With DFT (r2SCAN), we obtain for Sr3AlWN5 (strontium aluminum tungsten nitride) in C2/c, no. 15 a formation energy of -1.23 eV/atom.
Calculations on Cu2CoGeAs3 in P-1, no. 2 with r2SCAN+rVV10 yield a formation energy of -0.08 eV/atom.
With r2SCAN+rVV10, we obtain for ZrAs2Se5 in P-1, no. 2 a formation energy of -0.66 eV/atom.
With r2SCAN+rVV10, we obtain for Ga3CrTe6 in P2/c a formation energy of -0.39 eV/atom.
Calculations on intermetallic PuCuHg in P-62m, no. 189 with DFT (r2SCAN) yield a formation energy of -0.19 eV/atom.
With DFT (r2SCAN), we obtain for FeB-type titanium monosilicide in Pnma, no. 62 a formation energy of -0.80 eV/atom. Experimentally, TiSi (Pnma) has a formation enthalpy of -39.2 kcal/mol (orthorhombic).
With r2SCAN+U, we obtain for Cu8Fe4Sc4Sn2O21 in P1 a formation energy of -1.91 eV/atom.
With r2SCAN+rVV10, we obtain for AcSbS3 in P21/c, no. 14 a formation energy of -1.46 eV/atom.